Simulation summary

amorphous SiO2 after drying, with 1.4 free OH/nm² and exposed, strained Si centers, surface O atom (bonded to Si, and to Zr of the adsorbate; 0.6 Å below the adsorbate-free surface's top heavy atom) beside reacted ZrCp(NMe2)3 (split into C9H17N2Zr (on O) and C2H6N (on Si)), coverage 0.69 per nm² | PBEsol ΔSCF on r2SCAN+rVV10 geometries (remark: its lab check passed, but had no case like this; one small patch, and a learned potential made the glass; the surface is metastable, as it has a lower form; other products may be lower) | O 1s core-level binding energy (CLBE, from the surface's pre-adsorption vacuum level, aligned to one measured peak): 536.17 eV | XPS chemical shift of O 1s from the substrate component: -2.00 eV